{"compound": "3C-silicon carbide", "space_group": "F-43m", "system": "Au incorporated on the Si sublattice (Au_Si), charge q = 0, 2S = 3", "method": "r2SCAN + T-matrix and Boltzmann transport", "remark": "this method missed its lab check; leaves out scattering by the defect's spin or reorientation", "lattice thermal conductivity at 300 K (1e17 defects/cm³) [W/(m K)]": 501, "lattice thermal conductivity at 300 K (1e18 defects/cm³) [W/(m K)]": 480, "lattice thermal conductivity at 300 K (1e19 defects/cm³) [W/(m K)]": 384, "lattice thermal conductivity at 300 K (1e20 defects/cm³) [W/(m K)]": 174}